First-principles data

In2Al2P3As in Pm, #6 was studied in r2SCAN+D3(BJ), where its calculated smallest direct gap equals 1.430 eV.
KI (potassium iodide) in Cmcm, #63 (fixed TlI cell) was studied in HSE06@PBE, where its calculated smallest direct gap equals 4.687 eV. In the lab, unstrained KI (Fm-3m) shows a band gap of 6.3 eV (direct).
ScAlO3 (scandium aluminate) in R32, #155 was studied in DFT-PBE, where its calculated smallest direct gap equals 4.554 eV.
nitratine (sodium nitrate) (pressure: 6 GPa) was studied in HSE06@PBE, where its calculated smallest direct gap equals 5.580 eV.
InSc3AlN5 in R3m was studied in DFT-PBE, where its calculated smallest direct gap equals 1.658 eV.
Within WC, BaCaHfZrO6 in F-43m is found to have a calculated smallest direct gap of 3.298 eV.
Within HSEsol, ordered Sc0.75Al0.25N in P4/mmm, #123 is found to have a calculated smallest direct gap of 1.021 eV.
Zr2GeSiO8 in I-4, #82 (under uniaxial strain of -3% in the [100] direction) was studied in HSE06@PBE, where its calculated smallest direct gap equals 6.518 eV.